Compound  Space group  System  Functional  Remark  Result
H3PO4-assisted hydrolysis of the Si–N bond of Si(OH)2-NH in the Si(OH)2NH(SiH2NH) ring (a silicon nitride cluster model) in aqueous solution  -  3 further explicit waters, etchant at 1 mol/L, associative path  ωB97M-V/C-PCM//B3LYP-D4  this method missed its lab check  ΔGRC relative to isolated reactants (T = 25 °C) 3.5 kJ/mol; Gibbs free energy of the first transition state (Si-O bond formation) relative to the separated reactants at 25 °C 17.6 kJ/mol; relative Gibbs energy of intermediate 1 (adduct, 25 °C, separated reactants = 0) -20.7 kJ/mol; relative free energy at 25 °C of the adduct formed as the second intermediate, with the sum of the isolated reactants set to zero -6.2 kJ/mol; G(TS2) − ΣG(isolated reactants) for Si–N bond breaking with 2 H transfers at 25 °C -4.9 kJ/mol; Gibbs energy ΔG of the post-reactive complex relative to the reactants at infinite separation (25 °C) -99.5 kJ/mol
isolated neutral Be–Re atom pair  -  lowest electronic state found, classical scattering by the repulsive part of the potential, Re striking Be at rest, by laboratory energy  scalar-relativistic r2SCAN  not checked against measurements  nuclear stopping cross-section Sn(E) at E = 2166 eV 450 eV Å²; nuclear stopping cross-section Sn(E) at E = 6499 eV 763 eV Å²; nuclear stopping cross-section Sn(E) at E = 21662 eV 1190 eV Å²; nuclear stopping cross-section Sn(E) at E = 64985 eV 1580 eV Å²
free-standing ZrO2 slab (parent phase: tetragonal P42/nmc, orientation: (112), cation layers: 8)  -  indexed on a 3.6 × 3.6 × 5.2 Å cell, with 3 HCl taken up on each face per 37 Å² cell  one-shot HSE06 on r2SCAN+rVV10 orbitals and geometries  not checked against measurements  energy of the parent bulk crystal relative to the bulk monoclinic (P21/c) phase 96.6 meV per cation
gaseous GaF2Cl  -  name: chlorodifluorogallium  ωB97M-V without VV10//ωB97X-D3(BJ)  not checked against measurements  isotropic static electronic polarizability 5.74 Å3
CH4 adsorbed on amorphous SiO2 (F: 4.1 nm⁻²)  -  coverage 0.69 per nm², intact  RPBE-D3//r2SCAN+rVV10  not checked against measurements; one small patch, and a learned potential made the glass; the surface is metastable, as it has a lower form  adsorption energy (negative if bound) -0.21 eV
Sr3In11  Immm, No. 71  r2SCAN structure, axes a < b < c  LAK  -  Fermi velocity averaged over the Fermi surface 8.17 ×10⁵ m/s
4H-SiC  P63mc  vacancy of Si next to interstitial H, 4H polytype, charge -2, C1 but nearly Cs symmetry, local vibrational mode: the 2nd highest of 3, a bend or wag of H across its bond to C  PBEsol at r2SCAN's lattice  -  ν_harm 986 cm-1
HfCl4 adsorbed on θ-TaN(0001) whose next N layer is fully replaced by NH  -  coverage 1.12 per nm², intact  r2SCAN+rVV10  not checked against measurements; an idealized termination  adsorption energy (negative if bound) -1.46 eV
iridium  Fm-3m, No. 225  substrate-free layer, 0.67 nm thick, parallel to the (111) plane, 3 atomic layers  PBEsol on rescaled r2SCAN geometries  -  Fermi-level DOS per atom 1.27 states/(eV atom)
Zr_ad on Zr-terminated Zr2Si(110) (CuAl2 type)  -  ideal cut, lowest-energy termination  DFT-PBEsol  not checked against measurements; this ideal face wouldn't be stable in equilibrium  E_f^eff at 300 °C (relative to stoichiometric bulk) 1.02 eV
B1 magnesium oxide  -  V_Mg defect, charge +2, spin 2, about D4h symmetry, nucleus: O with 5 Mg at 2.07 to 2.10 Å, 3.0 Å from the atom with the most spin, mean of 2 alike  r2SCAN on HSE06 geometries  HSE06, which gave the structure, may spread the hole too far  CQ(¹⁷O) -2.71 MHz; net spin within the atom's Voronoi cell 0.273 electrons
the gas-phase ion-pair formation e⁻ + RhCp(CO)2 → RhCp(CO)⁻ + CO⁺ + e⁻  -  -  r2SCAN-D4//ωB97X-D3(BJ)  not checked against measurements  thermochemical onset at 0 K 14.81 eV
In-doped wurtzite AlN with In on 25% of cation sites, filling adjacent (0001) planes one after another  -  stress-free, Al36In12N48 cell  r2SCAN+rVV10  -  effective number of nearest neighbors of In 3.9; mean bond length at In sites 2.087 angstrom; effective number of nearest neighbors of Al 4.0; mean bond length at Al sites 1.917 angstrom; effective number of nearest neighbors of N 3.8; mean bond length at N sites 1.947 angstrom
gaseous ZrCl4(NCMe)  -  NCMe: acetonitrile  PBE0-D3(BJ)  -  central-atom-to-ligand Zr-Cl distance 2.349 angstrom; central-atom-to-ligand Zr-N distance 2.394 angstrom; IAO partial charge of the central Zr atom 1.27 e; Bader charge of the central Zr atom 2.43 e
gas-phase reaction SiCl(OiPr)3 → SiCl(OiPr)2 + OiPr  -  -  CCSD(T)//PBE0-D3(BJ)  not checked against measurements  DH_298 (bond dissociation enthalpy) 529.1 kJ/mol
bixbyite indium(III) oxide  -  C_In defect, on the 24d site with 6 O neighbours at a mean 2.19 Å  hybrid DFT (HSE06)  this method missed its lab check  most positive thermodynamically stable charge state 1 e; q_min (lowest stable charge state) 0.00 e